Simulation summary

| compound | symmetry | case | functional | remark | result |
|---|---|---|---|---|---|
| BiInO3 | Pnma | - | r²SCAN | - | bulk modulus 148 GPa |
| PbBeF$_6$ | P2$_1$/m, #11 | - | r²SCAN | - | density 5.04 g cm⁻³; decomposition energy (negative if stable) 30 meV/atom; cohesive energy of the solid 4.06 eV per atom |
| CBi$_2$ | P$\bar{3}$, #147 | - | r²SCAN+rVV10 | - | total magnetic moment per atom 0.0 Bohr magnetons per atom |
| BaSi$_6$N$_8$ | Imm2, #44 | - | HSE | - | calculated direct band gap 4.93 eV |
| ZnInPTe | P3m1, #156 | light: sun, lifetime: 1, gap: HSE06, bands: semilocal | a photovoltaic cell's simulation (drift-diffusion, with HSE06's gap and AMSET on r²SCAN's bands) | - | PCE under solar illumination 13.9 %; V$_{oc}$ under sunlight 0.49 V; short-circuit responsivity under the solar spectrum 404 mA/W; FF (solar illumination) 71 % |
| BiI$_2$F | P$\bar{3}$m1, #164 | (11$\bar{2}$2) surface plane | r²SCAN+rVV10 | - | surface formation energy 0.3 J m-2 |
| CdFe4V2O12 | R3m | - | r²SCAN+U | - | ΔH$_f$ -1.9 eV per atom |
| Rb$_6$Ti$_7$Te$_{14}$ | P$\bar{3}$, #147 | - | r²SCAN | - | density 4.96 g cm⁻³; decomposition energy (negative if stable) 44 meV/atom; cohesive energy of the solid 3.56 eV per atom |
| Mn$_2$Ga$_6$P | P4/mmm, #123 | - | r²SCAN | - | total magnetic moment per atom 0.0 Bohr magnetons per atom |
| CaBi2ZrS6 | P-3m1 | - | r²SCAN | - | calculated direct band gap 1.46 eV |
| CuPtMo$_2$S$_6$ | C2, #5 | - | r²SCAN+rVV10 | - | volume 20 Å^3/atom |
| Y$_2$Fe$_3$CoSi$_4$ | P$\bar{4}$m2, #115 | - | r²SCAN | the magnetic order is undecided | maximum atomic magnetic moment μ$_{max}$ 2.57 Bohr magnetons; magnetic polarization J 0.35 T; abs((N_↑ − N_↓)/(N_↑ + N_↓)) at E$_F$ 4 %; energy change from FM to the most stable non-FM ordering 3 meV per magnetic atom |
| Co$_5$SiP$_2$ | I$\bar{4}$m2, #119 | - | r²SCAN+rVV10 | - | calculated E$_{gap}$ 0.0 eV |
| BaAlSn$_3$ | I4mm, #107 | - | r²SCAN | - | ΔH$_f$ -0.4 eV per atom |
| HfTaMoSe$_6$ | P312, #149 | - | r²SCAN+rVV10 | the magnetic order is undecided | maximum atomic magnetic moment μ$_{max}$ 0.13 Bohr magnetons; magnetic polarization J 0.01 T; abs((N_↑ − N_↓)/(N_↑ + N_↓)) at E$_F$ 27 %; energy change from FM to the most stable non-FM ordering 0.0 meV per magnetic atom |
| Rb$_{13}$Fe$_{17}$O$_{32}$ | C2, #5 | - | r²SCAN+U | - | maximum atomic magnetic moment μ$_{max}$ 3.88 Bohr magnetons; magnetic polarization J 0.06 T; energy change from FM to the most stable non-FM ordering -334 meV per magnetic atom |